Compound; Case; Method; Remark; Result
model native oxide of Mo: a-MoO3, 4.1 OH nm⁻²; "HfCl4 adsorbed on a full inhibitor layer of acetic acid (bound by AcOH + OH* → C2H3O2* + H2O; 4.1 per nm²), less one molecule per cell,, 1.46 nm² cell, gas at 10 Pa"; transition-state theory on optB88-vdW//r²SCAN+rVV10; "not checked against measurements; a better pose may have been missed; a structure isn't fully relaxed; one patch of a glass that a learned potential made; the reference layer relaxed to a lower form; with estimated vibrations"; log10 of the equilibrium fractional coverage by the intact molecule at 250 °C, ignoring reactions -3.4
a shorted capacitor of wurtzite GaN (0001) between C-ended TiC(111) electrodes; 8 cation planes thick, rock-salt TiC strained to fit the film, single domain; r²SCAN+rVV10; "not checked against measurements; an interface reacted"; perpendicular strain ε_⊥ at the centre of the film, measured from bulk with the same in-plane lattice 0.1 %